Simulation summary

tetragonal Au₄Ti (I4/m) by r²SCAN → G-modulus 44 GPa, Young modulus 121 GPa
monoclinic F₅MgSb (P2₁/c) by r²SCAN → G-modulus 29 GPa, Young modulus 73 GPa
monoclinic AlIn₂PS₃ (Cm) by r²SCAN+rVV10 → G-modulus 20 GPa, Young modulus 51 GPa
rhombohedral Ca₅Se₈Y₃ (R3̄m) by r²SCAN+rVV10 → G-modulus 42.2 GPa, Young modulus 104 GPa